compound	space group	method	result
La$_4$Ga$_2$C	No. 139	r²SCAN	number of 5d electrons per lanthanum atom in filled states 2.0; number of 4f electrons per lanthanum atom in filled states 0.2; centroid of the occupied La 4f PDOS (E$_F$ = 0) -1.11 eV; number of 4s electrons per gallium atom in filled states 1.3; centroid of the occupied Ga 4s PDOS (E$_F$ = 0) -5.62 eV; number of 4p electrons per gallium atom in filled states 2.2
Ba$_5$SnGe$_2$	No. 140	r²SCAN	number of 5p electrons per barium atom in filled states 6.0; centroid of the occupied Ba 5p PDOS (E$_F$ = 0) -14.28 eV; number of 5s electrons per tin atom in filled states 1.7; centroid of the occupied Sn 5s PDOS (E$_F$ = 0) -6.49 eV; number of 5p electrons per tin atom in filled states 4.3; centroid of the occupied Sn 5p PDOS (E$_F$ = 0) -1.09 eV
Na$_2$SiN$_2$	No. 60	r²SCAN+SOC	energy separation of the spin-split valence bands 0.00 meV; k-linear spin-splitting coefficient of the valence band 0.00 eV Å; magnitude of the conduction-band spin splitting 0.00 meV; coefficient α of the linear-in-k spin splitting in the conduction band 0.00 eV Å
Ba6AgSb2I3	C2/m	r²SCAN+rVV10	d$_{NN}$(Ba–Ag) 3.41 Å; d$_{NN}$(Ba–Sb) 3.41 Å; d$_{NN}$(Ba–I) 3.59 Å